According to DD-PBE0 on HSE06 geometries, a pair made of a tantalum-on-hafnium substitution and a scandium-on-hafnium substitution (TaHf–ScHf) in hafnium oxide (HfO₂) in Pca2₁ (charge -1, spin 1/2, about C1 symmetry, nucleus: O with 1 Ta at 2.04 Å and 2 Hf at 2.11 to 2.14 Å, 2.04 Å from the atom with the most spin) (remark: the electron may be partly the host's own) has a ¹⁷O Fermi contact term of 3.59 MHz, an anisotropic ¹⁷O hyperfine coupling constant b (A∥ = a + 2b) of -4.33 MHz, a ¹⁷O NQCC of 2.63 MHz and a spin-up minus spin-down electron count in the atom's Voronoi cell of 0.045 electrons.
At the HSE06 level, a beryllium-on-aluminum substitution (BeAl) in alpha-Al₂O₃ in R-3c (charge +2, spin 3/2, about C3 symmetry, nucleus: O with 1 Be at 1.58 Å and 3 Al at 1.88 to 2.05 Å, 2.76 Å from the atom with the most spin, mean of 3 alike) shows a ¹⁷O Fermi contact term of -1.48 MHz, an anisotropic ¹⁷O hyperfine coupling constant b (A∥ = a + 2b) of -1.92 MHz, a ¹⁷O NQCC of 1.67 MHz, a η of 0.54, a spin-up minus spin-down electron count in the atom's Voronoi cell of 0.035 electrons and a PAW-sphere s spin population of the atom of 0.001 electrons.
At the PBEsol on HSE06 geometries level, a pair made of a vacancy on the oxygen sublattice and a zinc-on-gallium substitution (VO–ZnGa) in beta-Ga₂O₃ (charge 0, spin 1/2, on the O site with 3 Ga at a mean 1.91 Å and the Ga site with 6 O at a mean 2.00 Å, about C1 symmetry, nucleus: O with 4 Ga at 1.88 to 2.07 Å, 1.88 Å from the atom with the most spin) (remark: this charge is never the stable one) shows a ¹⁷O Fermi contact term of -37.0 MHz, an anisotropic ¹⁷O hyperfine coupling constant b (A∥ = a + 2b) of -5.87 MHz, a ¹⁷O NQCC of -2.71 MHz and a spin-up minus spin-down electron count in the atom's Voronoi cell of 0.039 electrons.
At the PBEsol on HSE06 geometries level, an yttrium-on-germanium substitution (YGe) in α-quartz GeO₂ (charge +1, spin 1, about C1 symmetry, nucleus: O with 1 Ge at 1.81 Å and 1 Y at 2.44 Å, 2.91 Å from the atom with the most spin) (remark: a lower, rearranged state exists; the ground state is unsure) shows a ¹⁷O Fermi contact term of -10.6 MHz, an anisotropic ¹⁷O hyperfine coupling constant b (A∥ = a + 2b) of -47.6 MHz, a ¹⁷O NQCC of -8.27 MHz and a spin-up minus spin-down electron count in the atom's Voronoi cell of 0.651 electrons.